When a neutral vacant vanadium site in V$_3$N$_2$ (R$\bar{3}$c, rhombohedral) (V-rich environment, 40 atoms per supercell) is calculated with PET-OMat-S (machine-learned potential), the E$_{form}$ is 2.3 eV.
When C at the N position in H$_4$MnAs$_3$NS$_6$ (R3, rhombohedral) (on 1 of 4 sublattice sites) is calculated with r²SCAN, the cell length a is 9.298 Å, the unit cell dimension c is 11.06 Å, the average of the 4 shortest interatomic distances from the doping site is 1.086 Å and the volume change per atom is 0.288 %.
When RuAgCu2 (P3m1) is calculated with DFT-LDA (remark: doubtful), the magnetization M is 0.0 μ_B/atom.
We ran DFT-LDA on PtS (Fm-3m) and found that its density of electronic states g(E) within roughly 0.4 eV on either side of the Fermi level is 0.481 states/eV per atom.
When Ti2CoNiSi2 (Pmc21) is calculated with r²SCAN+rVV10, the atomic volume is 13 A^3/atom.
When O at the N position (site 5 of 6) in HfZr$_4$NbN$_6$ (P3m1, trigonal) (on 1 of 18 sublattice sites) is calculated with OFR2, the density of electronic states g(E) within roughly 0.4 eV on either side of the Fermi level is 0.349 states/eV per atom.
When Te substituting for Se (next to 2 Sc and 4 Y) in YScSe2 (P4/mmm) (1 in 16) is calculated with r²SCAN, the cell length a is 4.010 Å, the unit cell dimension c is 5.650 Å, the average of the 6 shortest interatomic distances from the doping site is 2.970 Å and the volume change per atom is 1.657 %.
When Ag at the Au position (10-fold site) in MgAu$_5$As (P4/mmm, tetragonal) (on 1 of 20 sublattice sites) is calculated with r²SCAN, the density of electronic states g(E) within roughly 0.4 eV on either side of the Fermi level is 0.341 states/eV per atom.
When a (100)-oriented surface of Ta$_2$SnSe$_4$ (Imm2, orthorhombic) (film thickness 8.5 Å) is calculated with SevenNet-l3i5 (machine-learned potential), the surface energy γ is 0.7 J m-2.
We ran HSE on K$_2$Pb$_2$O$_3$ (I2$_1$3, cubic) and found that its theoretical largest energy gap near the Fermi level is 2.367 eV and its theoretical occupied-unoccupied gap is 2.367 eV.
We ran GGA-PBEsol on a (001)-oriented surface of Nb$_2$O$_2$F$_3$ (C2/c, monoclinic) (film thickness 13.4 Å) and found that its work function φ is 4.1 eV.
When a neutral Al vacancy in Zr3Rh2AuAl3 (P-62m) (27-atom cell) is calculated with WC, the density of electronic states g(E) within roughly 0.4 eV on either side of the Fermi level is 0.490 states/eV per atom.